Ag1 Rh2 S4 (210) surface (Fd-3m); r2SCAN; surface energy: 0.9 J/m²
S32 Sn15 Ti1 (02-21) surface (R-3m); r2SCAN (remark: may be polar); surface energy: 0.4 J/m²
Be1 Mg1 O2 (320) surface (Pna21); r2SCAN; surface energy: 1.4 J/m²
Ga1 Sb16 Si7 Zn8 (103) surface (I-4); r2SCAN; surface energy: 0.7 J/m²
Li2 Nb4 O11 (31-3) surface (C2/c); r2SCAN; surface energy: 0.9 J/m²
Mn1 O4 Sc2 (111) surface (Fd-3m); r2SCAN; surface energy: 1.6 J/m²
Cr3 Ge1 N1 (100) surface (P-421m); PBEsol; surface energy: 2.4 J/m²
Al4 Ni1 Sr1 (150) surface (Cmcm), without spin polarization; r2SCAN; surface energy: 1.1 J/m²